r2SCAN gives Mg5In3 in Fmmm an absorption cross section per particle volume (C_abs/V) for a small sphere immersed in water, 400 to 700 nm of 5.8 μm²/μm³ and an absorption cross section per particle volume (C_abs/V) for a small sphere immersed in water, 700 to 1350 nm of 2.2 μm²/μm³.